Simulation summary

| Formula | System | Method | Remark | Mean bond length of O bound to 4 cations (at the polarization's positive face) [Å] | Mean Bader charge of O bound to 4 cations (at the polarization's positive face) [e] |
|---|---|---|---|---|---|
| free-standing (111) slab of polar orthorhombic (Pca21) Hf0.5Zr0.5O2 with 5 cation layers | polar axis along [001], Hf and Zr ordered in alternate layers, 1×2 supercell, F⁻ adsorbates (positive face) paired with substitutional F_O (negative face), 1 of each per 91 Å² | r2SCAN+rVV10 | not checked against measurements | 2.18 | -1.35 |